Simulation summary

spinel ZnGa2O4 (space group Fd-3m), As substituting for O, 1 in 16 | DFT-PBEsol | energy of substitution 6.80 eV
PtPd4Ni4 (space group I4/mmm), (100) surface, 8.0 Å film | EAM (force field) | E_surf 1.89 J m⁻²
Ge₂Si (space group P3̄m1) | MS0 | calculated largest gap near EF 0.934 eV | calculated E_gap (HOMO-LUMO) 0.934 eV
Nb5VW4 (space group P4/mmm), (110) surface, 9.0 Å film | DFT-PBEsol | DOS near EF (about ±0.2 eV) 0.959 states/eV per atom
PtAu5Ag4 (space group P4/mmm), (110) surface, 8.1 Å film | N12 (remark: doubtful) | DOS near EF (about ±0.2 eV) 0.383 states/eV per atom
AsHRb₂Zn (space group P2₁/m), Ga(Zn) center, site fraction 1/6 | MS-PBEl | cell spin magnetic moment 0.999 Bohr magnetons | maximum local spin moment 0.190 Bohr magnetons
AlY₄Zn₃ (space group Pmmm) | optB88-vdW | DOS near EF (about ±0.4 eV) 0.824 states/eV per atom
Br₃ClOs (space group Cc), neutral V(Os) center, relative to the pure elements, supercell of 30 atoms | r2SCAN+rVV10 | formation energy E_f 1.19 eV
MgSc2Au (space group P4/mmm) | N12 | DOS near EF (about ±0.4 eV) 0.933 states/eV per atom
Cr (space group Im-3m), Lu substituting for Cr, 1 in 32 | DFT-PBEsol | energy of substitution 2.58 eV
Ca₂IrMg₃ (space group P6₃/mmc) | PET-OMat-S (machine-learned potential) | volume per atom 23.5 Å³ per atom
BiCl₄Se₂ (space group P1̄) | r2SCAN+D3(BJ) | volume per atom 29.9 Å³ per atom
(100)-oriented In₃ScZr₂ surface (space group Cmmm), 6.6 Å thick layer | DFT-PBEsol | E_surf 1.35 J m⁻²
titanium trisulfide (space group P2₁/m), Ir(S) center (site 2 of 3), site fraction 1/24 | r2SCAN+D3(BJ)-ATM | cell spin magnetic moment 0.999 Bohr magnetons | maximum local spin moment 0.565 Bohr magnetons
HfTe (space group P4/nmm), free-standing 2D crystal, 2 ML | rVV10 | DOS near EF (about ±0.2 eV) 0.776 states/eV per atom
(112̄0)-oriented platinum monoboride surface (space group P3̄m1), 9.2 Å thick layer | PET-OMat-S (machine-learned potential) | E_surf 1.56 J m⁻²